Simulation summary

Q: What does HISS give for orthorhombic CuBa2Se3 in Immm?
A: The near-Fermi-level density of states (DOS, window half-width ≈ 0.2 eV) is 0.095 states/eV per atom.

Q: What does AM05 give for CrB-type nickel monoboride (+6.75% shear, axes [100] and [010])?
A: The near-Fermi-level density of states (DOS, window half-width ≈ 0.2 eV) is 0.297 states/eV per atom and the mean Fermi velocity ⟨v_F⟩ is 4.469 10⁵ m/s.

Task: estimate the DFT-HSE06 result for tetragonal Sc2Ba2P2C in I4/mmm (with the lattice vectors of Ba2Sc2P2O).
Answer: near-Fermi-level density of states (DOS, window half-width ≈ 0.2 eV) 0.193 states/eV per atom

Task: estimate the DFT-HSE06 result for orthorhombic NbHfN in Cmmm.
Answer: near-Fermi-level density of states (DOS, window half-width ≈ 0.2 eV) 0.416 states/eV per atom

Task: estimate the SCAN result for orthorhombic ZnAgSr in Imm2.
Answer: near-Fermi-level density of states (DOS, window half-width ≈ 0.2 eV) 0.583 states/eV per atom

Task: estimate the DFT-PBEsol result for tetragonal GaAuBaGe2 in I-4m2.
Answer: near-Fermi-level density of states (DOS, window half-width ≈ 0.2 eV) 0.270 states/eV per atom, direction-averaged ω_p 3.885 eV, ω_p (basal plane) 3.977 eV, c-axis Drude plasma frequency 3.696 eV, directionally averaged resistivity–mean free path product 26.46 10⁻¹⁶ Ω m² and (ρλ)_ab 25.03 10⁻¹⁶ Ω m²

Q: What does MVS give for delta-Al3Pd2 ((11-20) in-plane biaxial strain of +2%, no out-of-plane cell relaxation)?
A: The near-Fermi-level density of states (DOS, window half-width ≈ 0.2 eV) is 0.226 states/eV per atom.

Q: What does DFT-PBEsol give for cubic HgNiRhCd in F-43m?
A: The near-Fermi-level density of states (DOS, window half-width ≈ 0.2 eV) is 0.300 states/eV per atom, the mean Fermi velocity ⟨v_F⟩ is 6.033 10⁵ m/s, the Hill shear modulus is 47.26 GPa, the isotropic Young's modulus in the Voigt–Reuss–Hill (VRH) scheme is 128.9 GPa, the elastic stiffness c11 is 182.6 GPa and the elastic stiffness c12 is 144.4 GPa.

Q: What does AM05 give for rhombohedral MgCu5 in R32?
A: The near-Fermi-level density of states (DOS, window half-width ≈ 0.2 eV) is 0.304 states/eV per atom.

Q: What does DFT (LDA) give for cubic Ag2HfMg in Fm-3m?
A: The near-Fermi-level density of states (DOS, window half-width ≈ 0.2 eV) is 0.463 states/eV per atom, the mean Fermi velocity ⟨v_F⟩ is 5.662 10⁵ m/s, the Hill shear modulus is 40.66 GPa, the isotropic Young's modulus in the Voigt–Reuss–Hill (VRH) scheme is 109.7 GPa, the elastic stiffness c11 is 145.7 GPa and the elastic stiffness c12 is 108.4 GPa.

Q: What does DFT-r2SCAN give for LuAl in Pm-3m?
A: The near-Fermi-level density of states (DOS, window half-width ≈ 0.2 eV) is 0.372 states/eV per atom, the mean Fermi velocity ⟨v_F⟩ is 7.057 10⁵ m/s, the Hill shear modulus is 41.43 GPa, the isotropic Young's modulus in the Voigt–Reuss–Hill (VRH) scheme is 104.3 GPa, the elastic stiffness c11 is 90.76 GPa and the elastic stiffness c12 is 62.86 GPa.

Q: What does DFT-PBEsol give for orthorhombic AlHf2Si2 in Immm (+0.8% (010) biaxial strain)?
A: The near-Fermi-level density of states (DOS, window half-width ≈ 0.2 eV) is 0.408 states/eV per atom, the strain energy per atom is 1.695 meV per atom and the ⟨σ_∥⟩ (tension positive) is 2.044 GPa.

Task: estimate the r²SCAN+rVV10+SOC result for cubic GaRh7 in Fm-3m (+2.4% [001] uniaxial strain, lateral dimensions fixed).
Answer: near-Fermi-level density of states (DOS, window half-width ≈ 0.2 eV) 1.031 states/eV per atom, strain energy per atom 9.574 meV per atom and uniaxial stress (+ tensile, − compressive) 9.017 GPa

Task: estimate the DFT-PBEsol result for tetragonal Al2NP in P-4m2 (-2.4% [100] uniaxial strain, lateral dimensions fixed) (remark: doubtful: the average over energy may be far from the value at the Fermi level itself, and can even change the other way).
Answer: near-Fermi-level density of states (DOS, window half-width ≈ 0.2 eV) 0.125 states/eV per atom

Task: estimate the DFT (LDA) result for Zr2CS in R3m (remark: doubtful: the average over energy may be far from the value at the Fermi level itself, and can even change the other way).
Answer: near-Fermi-level density of states (DOS, window half-width ≈ 0.2 eV) 0.113 states/eV per atom

Task: estimate the DFT-PBEsol result for monoclinic Pt5Pd in C2/m.
Answer: near-Fermi-level density of states (DOS, window half-width ≈ 0.2 eV) 1.764 states/eV per atom